Simulation summary

As measured, Ta (bcc, Im-3m) has a mean surface energy of 2.8 J/m².
Task: estimate the MACE-MPA-0 (machine-learned potential) result for the (110) surface of Ta (Im-3m) (11.6 Å film).
Answer: surface energy 2.2 J m-2

As measured, undoped ZnTe (F-43m) has a band gap of 2.26 eV (298 K).
Task: estimate the PBEsol+U result for Cl substituting for Te in ZnTe (I-4m2) (under +1.2% of biaxial strain in the (001) plane, 25% Cl).
Answer: calculated widest gap in the density of states around EF 0.922 eV and calculated occupied-unoccupied gap 0.000 eV

Q: What does rev-vdW-DF2 give for Sb substituting for Te (next to 3 Ge and 3 Sc) in Sc2Ge2Te5 (P-3m1) (5% Sb)?
A: The calculated widest gap in the density of states around EF is 0.545 eV and the calculated occupied-unoccupied gap is 0.000 eV.

Q: What does PBEsol give for HfTiC (R3m, rhombohedral)?
A: The E_f is -0.7 eV atom⁻¹.

Q: What does PBEsol give for Fe substituting for Co in B20 CoSi (P213) (25% Fe)?
A: The cell parameter a is 4.395 angstrom, the average distance from the dopant site to its 13 nearest neighbors is 2.517 angstrom and the volume change per atom is 0.626 %.

Q: What does PBEsol give for TiMoN2 (10-10) (P-3m1, trigonal) (4.9 Å thick)?
A: The work function φ is 4.4 eV.

Q: What does PBEsol give for the Si_{Al} defect (next to 2 Al, 3 As and 3 P) in In2Al4PAs5 (P3m1, trigonal) (substituted fraction x = 1/12)?
A: The DOS near EF (about ±0.4 eV) is 0.330 states/eV per atom.

Q: What does PBE give for CdSnO3 (001) (C2/m, monoclinic) (14.4 Å thick)?
A: The mean nearest-neighbour distance is 2.083 angstrom, the slab thickness between the outermost nuclei is 13.48 angstrom and the minimum distance between any two atoms is 2.026 angstrom.

Q: What does r2SCAN give for ordered Hf0.5Ti0.5O2 (P2/c, monoclinic)?
A: The calculated minimum direct band gap is 3.393 eV.

Q: What does PBE give for the Fe_{Co} defect in Co2Al5 (C2/m, monoclinic) (with 25% iron)?
A: The DOS near EF (about ±0.4 eV) is 0.445 states/eV per atom.

Task: estimate the PBEsol result for W3GeSi5 (Cm, monoclinic).
Answer: DOS near EF (about ±0.4 eV) 0.156 states/eV per atom

Task: estimate the PET-OMat-S (machine-learned potential) result for a neutral Pt vacancy in fluorite-type PtSn2 (Fm-3m) (24-atom cell, Sn-rich).
Answer: defect formation enthalpy ΔHf 0.5 eV

Q: What does PBEsol give for a (111)-cut slab of CoSi2 (approx. thickness 9 Å, Fe instead of the outermost Si)?
A: The mean nearest-neighbour distance is 2.272 angstrom and the substituent–host NN distance in the slab is 2.284 angstrom.

Q: What does PBE+D3(BJ) give for a 2D slab of BiTeCl (P6_3mc, hexagonal) (2-layer) (remark: doubtful)?
A: The E_vac − E_VBM is 6.9 eV.

Task: estimate the PBE+D3(BJ) result for HfSn2S5Se (Cm, monoclinic).
Answer: cell parameter a 19.13 angstrom, unit-cell edge length b 3.666 angstrom, lattice parameter c 5.879 angstrom, mass density 5.278 g cm⁻³, mean nearest-neighbour distance 2.569 angstrom and ∠(a, c) of the conventional cell 91.11 deg

Q: What does PBE+D3 give for the neutral Va_{N} defect (site 1 of 3) in Ga2NP (P3m1, trigonal) (36-site supercell) (remark: doubtful)?
A: The net spin magnetization integrated over the cell is 0.128 μ_B and the largest local magnetic moment (spin contribution) is 0.009 μ_B.